{"formula": "Ge (germanium)", "sg": "Fd-3m, cubic", "case": "ordered substitutional alloy with As occupying 1/16 of the Ge sites, charge-neutral Ge15As cell with F-43m symmetry, sheared on the (111) plane in the [11-2] direction, remaining stresses relaxed to zero", "xc": "r2SCAN", "remark": "not checked against measurements; earlier instabilities weren't tested", "theoretical shear strength at the first true-stress peak [GPa]": 5.55, "γ_eng at τ_peak [%]": 38.5, "Δτ_ideal/τ_ideal(pure host) [%]": -10.3}
{"formula": "the gas-phase dissociative ionization e⁻ + Mg(tBu)2 → Mg(tBu) + tBu⁺ + 2 e⁻", "xc": "PBE0-D3(BJ)//ωB97X-D3(BJ)", "remark": "not checked against measurements", "reaction threshold energy from thermochemistry at 0 K [eV]": 8.44}
{"formula": "aminated monoclinic HfO2(001), with 3.8 bridging NH2 and 3.8 bridging OH per nm²", "case": "reaction N-H* + SiH3(NiPr2) → N-SiH3* + HNiPr2 (first ligand exchange), lateral cell size 1.06 nm²", "xc": "r²SCAN+rVV10", "remark": "this method missed its lab check on barriers", "E_act (adsorbed reactants → TS) [eV]": 0.98, "transition-state energy relative to the separated reactants [eV]": 0.23, "transition-state energy relative to the adsorbed products [eV]": 0.52}
{"formula": "initially bare Si0.5Ge0.5(100)-p(2×2) with buckled dimers after adsorption of 6.5 Cl per nm²", "case": "removal of one surface atom as GeCl(g), A = 1.23 nm² per surface cell", "xc": "RPBE//r²SCAN+rVV10", "remark": "not checked against measurements; an upper bound; one random arrangement of the alloy", "minimum removal energy over the sites sampled, any ligands coming from the surface [eV]": 3.72}
{"formula": "initially clean Al(111) with 29.0 F atoms added per nm²", "case": "recoil ejection of F from the surface, fluorine at the very top of the slab, attached through 2 F–Al bonds, recoiling perpendicularly outward, 0 K, 0.83 nm² cell", "xc": "r²SCAN molecular dynamics", "remark": "this method missed its lab check on differences between elements' cohesive energies; the fragment may still share charge with the slab where its flight was stopped; from the kinematics of one elastic head-on hit from behind, so not a sputtering threshold", "He ion energy required to give the threshold recoil in a head-on elastic collision [eV]": 17.9, "Ne ion energy required to give the threshold recoil in a head-on elastic collision [eV]": 10.3, "Ar ion energy required to give the threshold recoil in a head-on elastic collision [eV]": 11.8, "Kr ion energy required to give the threshold recoil in a head-on elastic collision [eV]": 17.1, "Xe ion energy required to give the threshold recoil in a head-on elastic collision [eV]": 23.4, "minimum electron kinetic energy needed to reach the recoil threshold [keV]": 82.7}
{"formula": "pristine ZrN(100)", "case": "ordered monolayer of the amine C6H7N (R-NH2 → RNH2*, R = phenyl), 3.18 × 10¹⁴ molecules/cm², 1 per cell", "xc": "rev-vdW-DF2", "remark": "this kind of calculation missed its lab check; such tilts were far too large", "tail-group tilt (from surface normal) [deg]": 56}
{"formula": "the reaction Si3H8* → SiH3SiH2SiH2* + H* on Si-terminated NbSi2(10-12) precovered with 9.1 Cl per nm²", "case": "1.53 nm² cell", "xc": "harmonic transition-state theory on r²SCAN+rVV10//rev-vdW-DF2", "remark": "the same calculation in rev-vdW-DF2 missed its lab check on clean surfaces' barriers; the layer has a lower arrangement that the search missed; the surface itself rearranges; the layer rearranges into a higher form than its reference, and a lower one may exist; the search may have missed a lower arrangement of the layer; may include a further rebuilding of the surface; the barrier may be far too high, as the top wasn't joined to the reactant; getting through the layer probably has a higher barrier; no saddle, as the path falls straight to the products; further bonds break past the saddle", "log10 of the reactive sticking coefficient at 300 °C, neglecting site blocking by the layer": -8.3}
{"formula": "orthorhombic (Pca2_1) Hf0.5Zr0.5O2(111) ferroelectric capacitor with Ru(0001) electrodes at zero bias", "case": "6 cation planes thick, ordered alloy, hcp Ru strained to fit the film, abrupt single-domain model, polarization counted from cubic fluorite, polarized from bottom to top, with one added O atom just under cation plane 3 from the bottom (by its place in the cubic fluorite), one per 45 Å², neutral cell, planes counted from the interface that the polarization points away from", "xc": "r²SCAN+rVV10", "remark": "not checked against measurements; the defect may be spread over several sites", "polar cation–anion off-centring along the film normal in cation layer 1 [Å]": 0.41, "polar cation–anion off-centring along the film normal in cation layer 2 [Å]": 0.54, "polar cation–anion off-centring along the film normal in cation layer 3 [Å]": 0.23, "polar cation–anion off-centring along the film normal in cation layer 4 [Å]": 0.14, "polar cation–anion off-centring along the film normal in cation layer 5 [Å]": 0.16, "polar cation–anion off-centring along the film normal in cation layer 6 [Å]": 0.20}
{"formula": "V2AlC (vanadium aluminum carbide)", "sg": "P6_3/mmc, hexagonal", "case": "Cl at a vacancy trap on the Al sublattice, Cl uptake from HCl with H2 evolution, at a site bordered by 3 V, counting the cost of creating the vacancy by moving one Al to its elemental phase", "xc": "RPBE on rescaled r²SCAN geometries", "remark": "not checked against measurements", "energy of solution ΔE_sol (ZPE not included) [eV]": 3.40, "energy of dissolution (r2SCAN ZPVE included) [eV]": 3.41}
{"formula": "H loss from SiH3N(C(CH3)(NCH(CH3)2))(CH(CH3)2)* to give SiH2N(C(CH3)(NCH(CH3)2))(CH(CH3)2)* + H* on CoSi2(110) (Co/Si-terminated)", "xc": "RPBE//rev-vdW-DF2", "remark": "a lower, chelated state may have been missed; it probably has a faster way to split; the reactant is unbound in this method, so this means little; the top lies below the separated reactants or products", "activation energy (Ea) relative to the adsorbed reactant state [eV]": -0.23}
{"formula": "AgCl(100)", "case": "reaction Ag* + Cl* + Hhfac(g) → Ag(hfac)* + HCl(g) at a top Ag atom (originally bonded to 4 Cl), A = 1.81 nm² per surface cell", "xc": "HSE06-D3(BJ)//r²SCAN+rVV10", "remark": "not checked against measurements; includes a rearrangement of the surface; the whole slab distorted, so it may not be the real surface", "energy of reaction for ligand uptake [eV]": 1.10}
{"formula": "SiO2", "case": "recoiling O atom, α-quartz structure, bonded to 2 Si, 180-atom cell at 0 K, kicked about 3° off the line of one of its bonds, towards that neighbour, 3° from pointing at a bonded neighbour, 71° from the c axis, on a line that passes 0.1 Å from the Si atom 1.6 Å ahead", "xc": "r²SCAN molecular dynamics", "remark": "the pseudopotentials are a few % off in the closest collision", "largest single-atom E_kin excluding the struck atom, following a recoil of 46.9 eV [eV]": 34.2, "largest single-atom E_kin excluding the struck atom, following a recoil of 51.4 eV [eV]": 37.9}
{"formula": "V_O near the a-Y2O3/a-SiO2 interface", "case": "at a depth of 1.3 Å in amorphous SiO2 from interface 1, with 2 Si and 1 Y nearest neighbors, EF = E_VBM of a-Y2O3, relative to molecular O2", "xc": "r2SCAN", "remark": "one site in one model; includes a wider rearrangement of the stack; not converged with the cell's size; not checked against measurements", "E_f (q = +2) [eV]": 2.84, "E_f (q = +1) [eV]": 4.77}
{"formula": "3C-SiC (F-43m) with Mg on 1.56% of the Si sites (7.6×10²⁰ cm⁻³)", "case": "periodic array of neutral dopants, at the undoped r2SCAN lattice, no spin-orbit coupling", "xc": "LAK on r²SCAN geometries", "remark": "not checked against measurements", "conduction-band shift ΔEc relative to the undoped crystal, aligned at the host cores [eV]": 0.049, "Bloch character retained by the conduction band edge [%]": 99, "CBM weight on Mg [%]": 0.4, "CBM exchange splitting ΔEex (minority − majority) [eV]": -0.002}
{"formula": "anatase TiO2 with 1 Nd for Ti and 1 Ta for Ti in 16 formula units", "case": "lowest arrangement found, stress-free, space group P1", "xc": "r²SCAN+rVV10", "remark": "not checked against measurements", "average Ti–ligand bond length [Å]": 1.941, "ECoN(Ti)": 5.7, "average Nd–ligand bond length [Å]": 2.274, "ECoN(Nd)": 5.8, "average Ta–ligand bond length [Å]": 1.979, "ECoN(Ta)": 5.9}
{"formula": "pristine (111) facet of Ni", "case": "ordered monolayer of the thiol C18H38S (R-SH → RS* + ½ H2, R = octadecyl), 3.85 × 10¹⁴ molecules/cm², 1 per cell", "xc": "optB88-vdW on rev-vdW-DF2 geometries", "remark": "not checked against measurements; noisy by about 0.05 eV", "φ (uncoated substrate) [eV]": 5.40}
{"formula": "reaction Ru(cymene)(chd)* → Ru(cymene)* + chd* on Ru(10-15) precovered with 11.8 H per nm²", "case": "1.69 nm² cell, chd: 1,3-cyclohexadiene, cymene: p-cymene", "xc": "RPBE//rev-vdW-DF2", "remark": "an adsorbate's ring lies on the surface, and has nearly left its metal; an adsorbed state may be short-lived; it may split as it lands; the barrier may be far too high, as the path may not begin at the reactant's lowest pose; the reactant is unbound in this method, so this means little", "activation energy (Ea) relative to the adsorbed reactant state [eV]": 0.18}
{"formula": "6-atom indium nucleus on the surface of monolayer MoSe2", "case": "non-reacted adsorption configuration", "xc": "PBEsol", "remark": "the same calculation in r2SCAN+rVV10 missed its lab check; a larger cell may hold a lower, longer shape", "heaped or upright minus flat-lying energy difference [eV]": -0.25}
{"formula": "the reaction Al(CH3)2ClI* → Al(CH3)ClI* + CH3* on Al-terminated D023-ZrAl3(110)", "xc": "rev-vdW-DF2", "Al–C distance in the transition state, breaking bond [Å]": 3.70, "TS imaginary mode frequency with a frozen slab (absolute value) [cm^-1]": 30, "net charge on the adsorbate at the saddle point (Bader partitioning) [e]": -0.78, "E_ZPE(TS) − E_ZPE(IS) [eV]": -0.01}
{"formula": "amorphous phase of In-Ga-Zn-O with 5:1:6 cation stoichiometry", "case": "O atom (bonded to 2 In and 1 Zn; 2.72 Å from the defect) at an O vacancy holding one H (charge +1; as H on metal; the missing O was bonded to 2 In and 2 Zn; nearest metals Zn at 1.7 Å, In at 2.0 Å, In at 2.6 Å, Zn at 2.8 Å and Zn at 3.0 Å)", "xc": "r2SCAN", "remark": "not checked against measurements; a learned potential made the glass; without the cell's charged background, about 0.2 eV higher per unit of positive charge; with the core hole its sign may differ", "O 1s BE shift (initial state only) vs. mean O BE of the defect-free film [eV]": -0.14, "O 1s binding energy shift in the initial-state approximation, relative to the same atom without the defect [eV]": 0.22}
{"formula": "3C-SiC", "sg": "F-43m", "case": "Ca on C's site, charge +2, Ca relaxed off the site, no free-carrier scattering, 1e20 defects/cm³", "xc": "PBEsol (partly with r²SCAN force constants) + T-matrix and Boltzmann transport", "remark": "the same calculation in r2SCAN missed its lab check on dopants that give free carriers; the defect's scattering is probably a little low; may not be converged in the phonon mesh; from a small supercell, whose images affect the defect strongly", "κL (300 K, defect IFC perturbation only) [W/m-K]": 181}
{"formula": "an SnS-type monolayer of Ge2STe (Ge and S above, Ge and Te below)", "case": "relaxed from a polar start", "xc": "PBEsol", "remark": "not checked against measurements; the polarization's branch is taken from another method; another form is lower than the polar one", "2D in-plane polarisation [pC/m]": 355, "mean effective charge of a metal cation over its polar off-centre shift [e]": 5.3}
{"formula": "[TeO(HO2)(OH)2]⁻ in aqueous solution", "case": "seesaw, singlet, ligand bound by 1 O, protonated at O; ligand, in any protonation state: peroxide", "xc": "B3LYP-D4/C-PCM with no outer waters", "r(O–H) for the most positive H [Å]": 0.974, "ZPE correction [kJ/mol]": 116.8, "Te coordination number": 4}
{"formula": "O2* dissociation to 2 O* on PF3/Rh(111) at a coverage of 3.0 PF3/nm²", "case": "lateral cell area: 1.01 nm²", "xc": "r²SCAN+rVV10//rev-vdW-DF2", "remark": "the same calculation in rev-vdW-DF2 missed its lab check on clean surfaces' barriers; any barrier to entering the layer is left out; the slab's lower magnetic state isn't used", "transition-state energy relative to the gas-phase reactant [eV]": -1.56}
{"formula": "AlN(10-10) slab whose top Al atoms each carry one F and whose top N atoms each carry one H", "case": "recoil ejection of F from the surface, PKA: outermost F with 1 F–Al bond to the surface, direction: outward normal, cell: 0.93 nm², temperature: 0 K", "xc": "r²SCAN molecular dynamics", "remark": "not checked against measurements; from the kinematics of one elastic head-on hit from behind, so not a sputtering threshold", "He ion energy required to give the threshold recoil in a head-on elastic collision [eV]": 13.6, "Ne ion energy required to give the threshold recoil in a head-on elastic collision [eV]": 7.85, "Ar ion energy required to give the threshold recoil in a head-on elastic collision [eV]": 8.97, "Kr ion energy required to give the threshold recoil in a head-on elastic collision [eV]": 13.0, "Xe ion energy required to give the threshold recoil in a head-on elastic collision [eV]": 17.8, "minimum electron kinetic energy needed to reach the recoil threshold [keV]": 63.9}
{"formula": "BN", "sg": "F-43m", "case": "S on N's site next to a vacancy of N, charge +1, spin 1/2, about Cs symmetry, nucleus: S with 4 B at 1.79 to 1.87 Å, part of the defect, 2.95 Å from the atom with the most spin", "xc": "DD-PBE0 on HSE06 geometries", "remark": "a lower, rearranged state exists", "e²Qq/h of ³³S [MHz]": -3.93, "net spin within the atom's Voronoi cell [electrons]": 0.017}
{"formula": "pristine tantalum (110) substrate", "case": "surface Ta atom (bonded to 10 Ta, and to C of the adsorbate; level with the adsorbate-free surface's top heavy atom) beside the adsorbed product of the step AlMe2* → AlMe* + Me* (earlier: AlMe3 monomer dissociates at its bond to Me), areal coverage of 0.81 per square nanometer", "xc": "PBEsol ΔSCF on r²SCAN+rVV10 geometries", "remark": "its lab check passed, but had no case like this; the product may have lower forms", "Ta 4f7/2 binding energy (referenced to the Fermi level, calibrated to one measured line) [eV]": 21.91, "XPS chemical shift of Ta 4f7/2 from the substrate component [eV]": 0.34}
{"formula": "GaAs(110) surface carrying 17.7 adsorbed oxygen atoms per nm², with no adsorbates beforehand", "case": "removal of one surface atom as Ga(g), A = 1.35 nm² per surface cell", "xc": "rev-vdW-DF2//r²SCAN+rVV10", "remark": "not checked against measurements; a rebuilt layer, which a real surface needn't reach; an upper bound", "minimum removal energy over the sites sampled, any ligands coming from the surface [eV]": 5.87}
{"formula": "otherwise H-covered Ge(110)", "case": "reaction Br* + H* → HBr(g) (recombinative desorption) at two top atoms that face each other across a trough (Ge-Br and Sn-H), 1.36 nm² cell", "xc": "HSE06-D3(BJ)//r²SCAN+rVV10", "remark": "not checked against measurements", "net reaction energy to the desorbed, separated products [eV]": 2.34, "surface reaction energy excluding product desorption [eV]": 2.06, "desorption energy of the gaseous product [eV]": 0.28}
{"formula": "shorted MIM capacitor with a wurtzite Al0.67Sc0.33N(0001) dielectric and Al(111) electrodes", "case": "8 cation planes thick, ordered alloy with zigzag chains of the rarer cation, fcc Al strained to fit the film, abrupt single-domain model, polarized from bottom to top, with one N vacancy in the layer of cation plane 4 from the bottom, one per 55 Å², neutral cell, planes counted from the interface that the polarization points away from", "xc": "r²SCAN+rVV10", "remark": "not checked against measurements; an electrode reconstructed", "layer-resolved density of states at EF for cation layer 7 [per eV per cation]": 0.0086, "layer-resolved density of states at EF for cation layer 8 [per eV per cation]": 0.058}
{"formula": "bare Ag(111)", "case": "ordered monolayer of the carboxylic acid C3H6O2 (R-COOH → RCOO* + ½ H2, R = ethyl), 4.63 molecules per nm², 1 per cell", "xc": "r²SCAN+rVV10 on rev-vdW-DF2 geometries", "remark": "this kind of calculation missed its lab check; such changes were mostly too negative", "work function shift ΔΦ on coating [eV]": -0.07}
{"formula": "Si(111)–SiO2 interface model 2", "case": "O atom (bonded to 2 Si at 1.61 to 1.66 Å with an angle of 140°; 3.8 Å from the defect's centre; at the interface) at a Si dangling bond (backed by three Si, a centre of the Pb family) (charge 0; spin moment 1 μB; 1.6 Å into the Si from the interface) in a stack", "xc": "PBEsol ΔSCF on HSE06 geometries", "remark": "atoms' shifts narrowly missed their lab check; one small model of the interface", "ΔE_init(O 1s) relative to the mean binding energy inside defect-free a-SiO2 [eV]": 0.00, "core-hole relaxation contribution to the O 1s chemical shift vs. the defect-free a-SiO2 interior average [eV]": -1.02}